Calculated properties

NiAl [P213] by r²SCAN → average QTAIM atomic volume of Ni 18.2 Å³, average QTAIM atomic volume of Al 5.8 Å³
IrIn6Sb2 [P-62m] by r2SCAN+rVV10 → average QTAIM atomic volume of Ir 24.3 Å³, average QTAIM atomic volume of In 22.2 Å³, average QTAIM atomic volume of Sb 31.2 Å³
tetragonal Al2AuTi5 [I4/mmm, no. 139] by r²SCAN → average QTAIM atomic volume of Ti 13.1 Å³, average QTAIM atomic volume of Au 27.6 Å³, average QTAIM atomic volume of Al 19.7 Å³
monoclinic URbSe2Cl [P2_1/m, no. 11] by r2SCAN+rVV10 → average QTAIM atomic volume of Rb 28.2 Å³, average QTAIM atomic volume of U 20.8 Å³, average QTAIM atomic volume of Se 37.7 Å³, average QTAIM atomic volume of Cl 37.0 Å³
tetragonal FeMnCaGe2 [I-4m2, no. 119] by r²SCAN → average QTAIM atomic volume of Ca 13.6 Å³, average QTAIM atomic volume of Mn 14.1 Å³, average QTAIM atomic volume of Fe 15.0 Å³, average QTAIM atomic volume of Ge 23.6 Å³
monoclinic AlAu3Ba3 [C2/m, no. 12] by r²SCAN → average QTAIM atomic volume of Ba 30.3 Å³, average QTAIM atomic volume of Au 38.3 Å³, average QTAIM atomic volume of Al 13.9 Å³
tetragonal Ga4Sm9 [I4/m, no. 87] by r²SCAN → average QTAIM atomic volume of Sm 25.2 Å³, average QTAIM atomic volume of Ga 33.1 Å³
tetragonal W7V [P4/mmm, no. 123] by r²SCAN → average QTAIM atomic volume of V 10.1 Å³, average QTAIM atomic volume of W 16.4 Å³
tetragonal Zn2LiKO3 [P4_2/mnm, no. 136] by r²SCAN → average QTAIM atomic volume of K 18.0 Å³, average QTAIM atomic volume of Li 2.6 Å³, average QTAIM atomic volume of Zn 10.9 Å³, average QTAIM atomic volume of O 14.9 Å³
triclinic C12H7Cl4NO2S [P-1, no. 2] by r2SCAN+rVV10 → average QTAIM atomic volume of C 10.4 Å³, average QTAIM atomic volume of H 5.7 Å³, average QTAIM atomic volume of O 16.9 Å³, average QTAIM atomic volume of N 13.8 Å³, average QTAIM atomic volume of S 5.5 Å³, average QTAIM atomic volume of Cl 30.4 Å³
trigonal Pt2PdSrGe2 [P-3m1, no. 164] by r²SCAN → average QTAIM atomic volume of Sr 18.9 Å³, average QTAIM atomic volume of Pd 15.8 Å³, average QTAIM atomic volume of Pt 23.9 Å³, average QTAIM atomic volume of Ge 16.8 Å³
monoclinic ZnCa2Sb2 [P2_1/c, no. 14] by r2SCAN+rVV10 → average QTAIM atomic volume of Ca 15.2 Å³, average QTAIM atomic volume of Zn 17.9 Å³, average QTAIM atomic volume of Sb 45.2 Å³